Formula; Symmetry; System; Theory; Result; experiment
θ-TaN(112̄0); P6̄m2; thickness t = 8.8 Å; DFT (LDA); work function 4.67 eV; TaN (phase not stated): work function 4.3 eV (film, approximate, gate metal)
Ta₃VB₄; Cm; -; RPA@r²SCAN; formation energy -0.83 eV per atom; -
LaGa₃; C2/m; -; PET-OMAD-S (machine-learned potential); formation energy -0.57 eV per atom; -
WS₂; Pmn2₁; -; rVV10; formation energy -0.74 eV per atom; WS2 (P63/mmc): formation enthalpy -62 kcal/mol (298 K)